First-principles data

With HISS, we obtain for half-Heusler BiNiZr a volume of 20 Å3/atom. Calculations on Mn_Ge in hexagonal GST-147 [P-3m1] (1 in 4) with rev-vdW-DF2 yield a total magnetization of the cell of 5 μB and a largest local spin magnetic moment μ_spin of 4.051 μB. Calculations on a (101)-oriented surface of Ga10PdSr2 [I4/mmm] (4.3 Å film) with SG4 (remark: doubtful: it includes the strain energy of another functional's geometry) yield a γ_surf of 1.0 J/m^2. Calculations on a (010)-oriented surface of CsF3Na2 [Immm] (4.6 Å film) with DFT-LDA yield an ionization energy of 6.6 eV. Calculations on a (010)-oriented surface of CSi3Sn2 [Cm] (5.8 Å film) with optB88-vdW (remark: doubtful: it includes the strain energy of another functional's geometry) yield a γ_surf of 1.1 J/m^2. Calculations on the (001) surface of OsGa2 [Fddd] (6.5 Å film) with PET-MAD-S 1.6 (machine-learned potential) yield a γ_surf of 2.1 J/m^2. With HISS, we obtain for AlB2-type zirconium diboride an electronic density of states near the Fermi level (within about 0.4 eV) of 0.086 states/eV per atom. With DFT (PBEsol), we obtain for Mn_Nb in Nb3Te [Pm-3n] (1 in 24) an electronic density of states near the Fermi level (within about 0.4 eV) of 0.569 states/eV per atom, a spin polarization P close to the Fermi level of 5.00 %, a total magnetization of the cell of 1.845 μB and a largest local spin magnetic moment μ_spin of 2.170 μB. Calculations on the (001) surface of CuWO4 [P21/c] (10.5 Å film) with r2SCAN meta-GGA (remark: not the ground state) yield a largest local spin magnetic moment μ_spin of 0.695 μB. Calculations on CaMgP4Si2 [I-4] with PET-OMat-S (machine-learned potential) (remark: doubtful: the cell is unstable against strain in DFT) yield a C11 of 135.1 GPa, a C12 of 52.83 GPa, a C13 of 48.12 GPa, a C33 of 38.89 GPa and a C44 of 31.59 GPa. Calculations on As substituting for Si (site 2 of 3) in La2Pt3NiSi4 [C222] (1 in 12) with BEEF-vdW yield an electronic density of states near the Fermi level (within about 0.4 eV) of 0.554 states/eV per atom. Calculations on neutral v_Ba (7-fold site) in Ba2CdSb2 [Cmc2_1] (30-atom cell, from the pure elements) with DFT-LDA (remark: doubtful: it includes the strain energy of another functional's geometry) yield a defect formation enthalpy ΔHf of 4.7 eV.